r2SCAN with HSE06 band edges run on RbPt2S3 in R-3m, P on S's site finished: ZPL for capture of a valence-band hole (initial charge state -1) = 1.32 eV, relaxation energy for hole capture in charge state -1 = 0.35 eV, average phonon energy ⟨ħω⟩ for hole trapping at a defect of charge -1 = 31 meV, lower bound to the Huang-Rhys S factor for hole capture at a centre in charge state -1 = 11.6, classical activation energy for non-radiative capture of a hole by the defect with charge -1 = 0.66 eV, PL peak position for radiative hole capture by the -1 charge state = 0.97 eV
r2SCAN run on Heusler Ni2HfAl in Fm-3m, (100) slab, 2 Ni termination above HfAl finished: electron work function = 4.5 eV
HSE06 run on hexagonal lanthanum(III) oxide in P-3m1, Hf-on-La substitution (HfLa) finished: PL band width W(300 K) for electron capture by the +2 state = 0.78 eV
r2SCAN+rVV10 run on PtP2S6 in R3 finished: layer exfoliation energy = 17.1 meV/Å², E_exf = 55 meV/atom, monolayer ionization potential = 6.43 eV
r2SCAN with HSE06 band edges run on monoclinic hafnium dioxide, In-on-Hf substitution (InHf) (remark: further charges may be stable) finished: number of unpaired electrons in the +1 charge state = 0.00, number of unpaired electrons in the 0 charge state = 1, number of unpaired electrons in the -1 charge state = 0.00
r2SCAN+rVV10 with HSE06 band edges run on TiSnO3 in P21/m, N-on-O substitution (NO), at (0.31, 0.25, 0.39) on a 2e lattice site (remark: further charges may be stable) finished: number of unpaired electrons in the +3 charge state = 0.00, number of unpaired electrons in the +2 charge state = 1, number of unpaired electrons in the +1 charge state = 0.00, number of unpaired electrons in the -1 charge state = 0.00
r2SCAN with HSE06 band edges run on zincospiroffite (Zn2Te3O8), interstitial Te (Te_{i}) (remark: further charges may be stable) finished: PL band width W(300 K) for electron capture by the +2 state = 0.70 eV
r2SCAN run on Y2MnS4 in Cmc21, (100) slab, Y2MnS4 termination above Y2MnS4 finished: local magnetic moment of the topmost Mn atoms = 4.14 μB
r2SCAN+rVV10 with HSE06 band edges run on BaAl2Te4 in P4/nbm, interstitial H, in the growth that favours it most finished: formation energy at the VBM for charge state +1 = 0.84 eV, formation energy at the VBM for charge state 0 = 2.34 eV, formation energy at the VBM for charge state -1 = 3.85 eV
r2SCAN+rVV10 run on MgCd3Te4 in P-43m finished: ΔE_hull = 2 meV/atom, cohesive energy = 2.62 eV/atom, mass density = 5.28 g cm⁻³, ΔE_f with SOC = -0.634 eV/atom
HSE06 run on Ag2MgGeTe4 in I-42m, (110) slab, MgGeTe2 termination above Te, from the bulk band edges finished: electron affinity (EA) = 4.5 eV
r2SCAN with HSE06 band edges run on Na2Ba2UO2S4 in P-1, N on O's site, in the growth that favours it most (remark: further charges may be stable) finished: E_form (E_F at midgap) = 2.15 eV